| Formula | System | Functional | Remark | Energy relative to the start at s = 0.25 Å [meV per 10-atom cell] | Energy relative to the start at s = 0.51 Å [meV per 10-atom cell] | Energy relative to the start at s = 0.76 Å [meV per 10-atom cell] | Energy relative to the start at s = 0.99 Å [meV per 10-atom cell] | Energy relative to the start at s = 1.26 Å [meV per 10-atom cell] |
|---|---|---|---|---|---|---|---|---|
| CuInP2S6-type AgLaP2Se6 monolayer | uniform polarization reversal at fixed lattice, starting with the dipole pointing down, s is the path length over all atoms | r2SCAN+rVV10 | not checked against measurements | 12.7 | 41.2 | 74.9 | 99.8 | 110.2 |